Computed values

a rutile-type GeO$_{2}$(110) slab with 1.9 HBr per nm² adsorbed on its originally bare surface (cell area 1.07 nm²) was studied in r2SCAN+rVV10 (remark: from a provisional projection; sensitive to the slab's thickness), where its mean Br-Ge ICOHP (added Br bonded to 1 Ge) equals -5.02 eV and its mean Br-Ge bond order ICOBI (added Br bonded to 1 Ge) equals 0.71.